Simulation summary

Task: estimate the r²SCAN result for titanium at the scandium position (TiSc) in Zn2Sc (P-62m, no. 189) (1 in every 9 substituted).
Answer: lattice parameter a 7.031 Å, unit cell dimension c 3.515 Å, mean dopant–neighbour distance over the 11 closest atoms 2.834 Å and per-atom volume change ΔV/V0 -1.554 %